First-principles data

compound & symmetry & theory & result \\
\hline
Cd2Ca3O5 & C2/m, monoclinic & r2SCAN+rVV10 & mass per unit volume 5.31 g/cc; energy relative to competing phases -1 meV/atom; cohesive energy 4.86 eV atom⁻¹ \\
tetragonal VLaO4 & - & r2SCAN & mass per unit volume 4.62 g/cc; energy relative to competing phases -172 meV/atom; cohesive energy 6.61 eV atom⁻¹ \\
Mg22Ti6O27 & R-3m & r2SCAN & mass per unit volume 3.97 g/cc; energy relative to competing phases 47 meV/atom; cohesive energy 5.44 eV atom⁻¹ \\
PtBi2O4 & P4/ncc, tetragonal & r2SCAN+rVV10 & mass per unit volume 10.26 g/cc; energy relative to competing phases 39 meV/atom; cohesive energy 4.33 eV atom⁻¹; density of states at the Fermi energy 0.16 per eV per atom \\
HfTiTa2Mo2Pb2 & Cmmm & PBEsol & mass per unit volume 12.32 g/cc; energy relative to competing phases 88 meV/atom; density of states at the Fermi energy 0.85 per eV per atom \\
Ni24OsSi7 & Pm-3m & r2SCAN & mass per unit volume 8.83 g/cc; energy relative to competing phases 44 meV/atom; cohesive energy 5.10 eV atom⁻¹; density of states at the Fermi energy 0.52 per eV per atom \\
Ni2Zr3Si3 & Cmcm, orthorhombic & r2SCAN & mass per unit volume 6.34 g/cc; energy relative to competing phases 0 meV/atom; cohesive energy 6.00 eV atom⁻¹; density of states at the Fermi energy 0.43 per eV per atom \\
AlTi5B8 & P63/mmc, hexagonal & r2SCAN & mass per unit volume 4.29 g/cc; cohesive energy 6.48 eV atom⁻¹; density of states at the Fermi energy 0.226 per eV per atom \\
In4Mg & I4/mmm, tetragonal & r2SCAN+rVV10 & mass per unit volume 6.60 g/cc; cohesive energy 2.53 eV atom⁻¹; density of states at the Fermi energy 0.399 per eV per atom \\
CaNaK3Cl6 & R-3c, rhombohedral & r2SCAN & mass per unit volume 2.11 g/cc; energy relative to competing phases 14 meV/atom; cohesive energy 3.58 eV atom⁻¹ \\
Pt2W & Immm, orthorhombic & r2SCAN & mass per unit volume 20.95 g/cc; energy relative to competing phases -75 meV/atom; cohesive energy 6.79 eV atom⁻¹; density of states at the Fermi energy 0.55 per eV per atom \\
Re7CN2 & P63/mmc & r2SCAN & mass per unit volume 18.97 g/cc; energy relative to competing phases 77 meV/atom; cohesive energy 7.02 eV atom⁻¹ \\